When a vacancy of O in rutile SnO2 (space group P42/mnm) (charge +1, spin 1/2, about C2v symmetry, nucleus: Sn with 6 O at 2.06 to 2.08 Å, 3.76 Å from the atom with the most spin, mean of 2 alike) is calculated with HSE06 hybrid DFT (remark: the isotropic part lacks core polarization), the principal ¹¹⁹Sn hyperfine value (smallest in size) is -168 MHz, the principal ¹¹⁹Sn hyperfine value (middle in size) is -169 MHz and the principal ¹¹⁹Sn hyperfine value (largest in size) is -171 MHz.